## hexagonal PdCeP(11-20) slab (P63/mmc, #194), 4.1 Å film
r2SCAN results
remark: doubtful: it includes the strain energy of another functional's geometry
surface energy σ: 1.25 J/m^2

## Y2Sc4InN7 (C2/m), neutral Y-on-Sc antisite (site 2 of 2), 42-atom cell, from the pure elements
WC results
remark: doubtful: it includes the strain energy of another functional's geometry
formation energy: 0.49 eV

## rhombohedral Zn2Hg2CdTe5 (R3m, #160)
PBEsol results
single-crystal elastic constant C44: 14.94 GPa
ν (Hill average): 0.333
aggregate compressional wave velocity VP: 3.142 km/s
shear sound speed (polycrystalline): 1.574 km/s
Debye temperature (elastic): 166.1 K

## tetragonal Co2CaP2 (P4/nmm, #129)
HSE06 results
density of states N(E) averaged over approximately EF ± 0.2 eV: 0.280 states/eV per atom

## cubic CdLiRb2F6 (Fm-3m, #225), Na_Li defect, 1 in 4
PBEsol results
energy of substitution: 0.49 eV

## hexagonal Ag2Ba (P6/mmm, #191)
HSE06 results
calculated Eg: 0.00 eV

## Ti4WIn3 (P4/mmm), neutral In-on-W antisite, 32-atom cell
rev-vdW-DF2 results
density of states N(E) averaged over approximately EF ± 0.4 eV: 0.787 states/eV per atom

## monoclinic silver(I) carbonate, Ge_C defect, 1 in 6
LAK results
remark: doubtful: it includes the strain energy of another functional's geometry
energy of substitution: 0.32 eV